First-principles data

Calculations on AlAs (aluminum arsenide) (-1.5% uniaxial deformation along [110]) with HSE06@PBE yield a theoretical band gap of 1.97 eV. In the lab, unstrained AlAs (F-43m) shows a band gap of 2.17 eV (298 K).

With DFT (PBEsol), we obtain for blue gold (AuIn2) an elastic stiffness constant C44 of 24.30 GPa, a ν_VRH of 0.359, an aggregate compressional wave velocity V_P of 3.116 km s⁻¹, a transverse acoustic velocity v_T in polycrystalline form of 1.461 km s⁻¹ and a Debye temperature Θ_D from the average sound velocity of 171.6 K. Measurements on it find a Debye temperature of 187 K (CaF2 type, calorimetric, from 1.4-4.2 K heat capacity, low-temperature calorimetry).